[HSE06 on r²SCAN geometries] amorphous InZnO_x (In/Zn = 1/3), O atom (bonded to 1 In and 3 Zn; 2.81 Å from the defect) at an O vacancy holding one H (charge -1; as H on metal; the missing O was bonded to 1 In and 3 Zn; nearest metals In at 1.4 Å, Zn at 1.8 Å, Zn at 2.1 Å, Zn at 2.7 Å and Zn at 3.3 Å) (remark: such values missed their lab check; a learned potential made the glass; it may ionize in a larger cell; metals trap two of the electrons, and in HSE06 such forms are almost never as stable as charge +1): quadrupole coupling C_Q of ¹⁷O = 3.27 MHz
[DFT-r2SCAN] low-density amorphous InGaZnO4 (5.53 g/cm³), O atom (bonded to 2 In and 1 Zn; 3.18 Å from the defect) at interstitial H (charge +1; as a hydroxyl; nearest metals In at 2.6 Å, Ga at 2.6 Å, In at 3.0 Å, Ga at 3.0 Å and Zn at 3.5 Å) (remark: such values missed their lab check; a learned potential made the glass; includes a lasting rearrangement of the glass): quadrupole coupling C_Q of ¹⁷O = 5.61 MHz, field-gradient asymmetry η = 0.31
[HSE06 on r²SCAN geometries] amorphous indium gallium zinc oxide with an atomic ratio of In:Ga:Zn = 3:1:1, O atom (bonded to 3 In and 1 Zn; 1.73 Å from the defect) at interstitial H (charge -1; as a hydroxyl; nearest metals In at 2.5 Å, In at 2.6 Å, In at 2.7 Å, Zn at 2.8 Å and In at 2.8 Å) (remark: such values missed their lab check; a learned potential made the glass; metals trap two of the electrons, and in HSE06 such forms are almost never as stable as charge +1; includes a lasting rearrangement of the glass): quadrupole coupling C_Q of ¹⁷O = -3.62 MHz
[DFT-r2SCAN] amorphous indium gallium zinc oxide with an atomic ratio of In:Ga:Zn = 2:1:1, O atom (bonded to 1 In, 2 Ga and 1 Zn at 1.87 to 2.32 Å), defect-free, quenched sample 7 (remark: such values missed their lab check; a learned potential made the glass): quadrupole coupling C_Q of ¹⁷O = 2.96 MHz, field-gradient asymmetry η = 0.68
[LAK on r²SCAN geometries] amorphous In-Ga-Zn oxide (In:Ga:Zn = 3:2:1), O atom (bonded to 2 In, 1 Ga and 1 Zn; 3.33 Å from the defect) at an O vacancy (charge +2; the missing O was bonded to 2 In and 1 Ga; nearest metals In at 2.2 Å, Ga at 2.3 Å, In at 2.6 Å, In at 3.0 Å and Ga at 3.4 Å) (remark: such values missed their lab check; a learned potential made the glass): quadrupole coupling C_Q of ¹⁷O = 1.81 MHz
[LAK on r²SCAN geometries] amorphous In-Ga oxide (In:Ga = 3:1), O atom (bonded to 2 In and 1 Ga; 2.80 Å from the defect) at interstitial H (charge -1; as H on metal; nearest metals In at 1.8 Å, In at 2.0 Å, Ga at 2.8 Å, In at 3.0 Å and Ga at 3.7 Å) (remark: such values missed their lab check; a learned potential made the glass; usually not the lowest form at this charge): quadrupole coupling C_Q of ¹⁷O = 4.27 MHz
[DFT-r2SCAN] amorphous In-Ga-Zn oxide (In:Ga:Zn = 10:1:1), O atom (bonded to 2 In and 1 Ga at 1.81 to 2.13 Å), defect-free, quenched sample 1 (remark: such values missed their lab check; a learned potential made the glass): quadrupole coupling C_Q of ¹⁷O = 4.74 MHz, field-gradient asymmetry η = 0.26
[DFT-r2SCAN] amorphous Ga-Zn oxide (Ga:Zn = 1:5), O atom (bonded to 1 Ga and 2 Zn; 3.83 Å from the defect) at an O vacancy (charge 0; the missing O was bonded to 4 Zn; nearest metals Zn at 1.6 Å, Zn at 1.7 Å, Zn at 1.7 Å, Zn at 1.9 Å and Zn at 3.7 Å) (remark: such values missed their lab check; a learned potential made the glass): quadrupole coupling C_Q of ¹⁷O = -4.37 MHz, field-gradient asymmetry η = 0.70
[DFT-r2SCAN] amorphous indium gallium zinc oxide with an atomic ratio of In:Ga:Zn = 1:3:2, O atom (bonded to 2 Ga and 1 Zn at 1.81 to 1.99 Å), defect-free, quenched sample 5 (remark: such values missed their lab check; a learned potential made the glass): quadrupole coupling C_Q of ¹⁷O = 5.27 MHz, field-gradient asymmetry η = 0.82
[DFT-r2SCAN] amorphous indium gallium zinc oxide with an atomic ratio of In:Ga:Zn = 5:1:6, O atom (bonded to 2 In and 2 Zn at 1.94 to 2.42 Å), defect-free, quenched sample 3 (remark: such values missed their lab check; a learned potential made the glass): quadrupole coupling C_Q of ¹⁷O = -2.79 MHz, field-gradient asymmetry η = 0.88
[HSE06 on r²SCAN geometries] amorphous indium gallium zinc oxide with an atomic ratio of In:Ga:Zn = 1:1:2, O atom (bonded to 1 In, 1 Ga and 2 Zn; 3.98 Å from the defect) at interstitial H (charge -1; as a hydroxyl; nearest metals Zn at 2.4 Å, Zn at 2.5 Å, Zn at 2.6 Å, In at 2.8 Å and Zn at 3.1 Å) (remark: such values missed their lab check; a learned potential made the glass; it may ionize in a larger cell; metals trap two of the electrons, and in HSE06 such forms are almost never as stable as charge +1): quadrupole coupling C_Q of ¹⁷O = 1.62 MHz
[HSE06 on r²SCAN geometries] amorphous indium gallium zinc oxide with an atomic ratio of In:Ga:Zn = 5:1:3, O atom (bonded to 3 In; 2.91 Å from the defect) at an O vacancy holding one H (charge +1; as H on metal; the missing O was bonded to 2 In, 1 Ga and 1 Zn; nearest metals In at 2.0 Å, In at 2.2 Å, Zn at 2.5 Å, Ga at 2.8 Å and Zn at 3.6 Å) (remark: such values missed their lab check; a learned potential made the glass; the structure isn't a minimum in HSE06): quadrupole coupling C_Q of ¹⁷O = 5.29 MHz
[LAK on r²SCAN geometries] amorphous indium gallium zinc oxide with an atomic ratio of In:Ga:Zn = 1:1:4, O atom (bonded to 1 Ga and 2 Zn; 2.30 Å from the defect) at an O vacancy (charge +2; the missing O was bonded to 1 In and 3 Zn; nearest metals In at 1.6 Å, Zn at 2.5 Å, Zn at 2.5 Å, Zn at 2.7 Å and Ga at 3.0 Å) (remark: such values missed their lab check; a learned potential made the glass): quadrupole coupling C_Q of ¹⁷O = 4.52 MHz
[HSE06 on r²SCAN geometries] amorphous InZnO_x (In/Zn = 1/1), O atom (bonded to 1 In and 3 Zn; 3.65 Å from the defect) at an O vacancy holding two H (charge +2; as one H on metal and a hydroxyl; the missing O was bonded to 2 In and 1 Zn; nearest metals Zn at 1.9 Å, In at 2.0 Å, In at 2.3 Å, In at 3.2 Å and In at 3.4 Å) (remark: such values missed their lab check; a learned potential made the glass): quadrupole coupling C_Q of ¹⁷O = 2.52 MHz
[DFT-r2SCAN] amorphous In2O3, O atom (bonded to 3 In at 2.02 to 2.20 Å), defect-free, quenched sample 4 (remark: such values missed their lab check; a learned potential made the glass): quadrupole coupling C_Q of ¹⁷O = 5.58 MHz, field-gradient asymmetry η = 0.32
[HSE06 on r²SCAN geometries] amorphous indium gallium zinc oxide with an atomic ratio of In:Ga:Zn = 4:2:3, O atom (bonded to 1 In, 1 Ga and 2 Zn at 1.84 to 2.21 Å), defect-free, quenched sample 1 (remark: such values missed their lab check; a learned potential made the glass): quadrupole coupling C_Q of ¹⁷O = -2.06 MHz
[r²SCAN with semicore states] amorphous Ga2O3, O atom (bonded to 4 Ga at 1.86 to 2.23 Å), defect-free, quenched sample 1 (remark: such values missed their lab check; a learned potential made the glass): quadrupole coupling C_Q of ¹⁷O = 4.79 MHz
[HSE06 on r²SCAN geometries] amorphous indium gallium zinc oxide with an atomic ratio of In:Ga:Zn = 1:2:1, O atom (bonded to 2 Ga; to 3 Ga and 1 Zn without the defect; 3.93 Å from the defect) at an O vacancy (charge +2; the missing O was bonded to 3 Ga; nearest metals Ga at 2.0 Å, Ga at 2.1 Å, Ga at 2.2 Å, Zn at 2.7 Å and Zn at 3.1 Å) (remark: such values missed their lab check; a learned potential made the glass): quadrupole coupling C_Q of ¹⁷O = -4.43 MHz
[LAK on r²SCAN geometries] amorphous In-Ga oxide (In:Ga = 1:1), O atom (bonded to 3 In and 1 Ga; 3.24 Å from the defect) at an O vacancy holding one H (charge -1; as H on metal; the missing O was bonded to 3 In; nearest metals In at 1.7 Å, In at 1.9 Å, In at 2.4 Å, Ga at 3.4 Å and In at 3.4 Å) (remark: such values missed their lab check; a learned potential made the glass; metals trap two of the electrons, and in HSE06 such forms are almost never as stable as charge +1): quadrupole coupling C_Q of ¹⁷O = 1.20 MHz
[HSE06 on r²SCAN geometries] amorphous In-Zn oxide (In:Zn = 1:5), O atom (bonded to 4 Zn; 2.94 Å from the defect) at an O vacancy holding one H (charge -1; as H on metal; the missing O was bonded to 1 In and 3 Zn; nearest metals Zn at 1.8 Å, Zn at 2.2 Å, In at 2.3 Å, Zn at 2.5 Å and Zn at 3.1 Å) (remark: such values missed their lab check; a learned potential made the glass; it may ionize in a larger cell; metals trap two of the electrons, and in HSE06 such forms are almost never as stable as charge +1): quadrupole coupling C_Q of ¹⁷O = -2.80 MHz